{"formula": "Si–Si bond breaking by HF attack on Si(SiH3)F2-SiH3 in water (cluster model for Si)", "case": "with 6 extra explicit water molecules and 1 M etchant, via an associative route", "xc": "r2SCAN-D4/SMD//B3LYP-D4", "remark": "this method missed its lab check; in ωB97M-V/SMD it lies below a neighboring minimum, so is no barrier from that side", "Gibbs free energy of TS3 (2 H transfers) relative to the separated reactants at 25 °C [kJ mol⁻¹]": 56.0}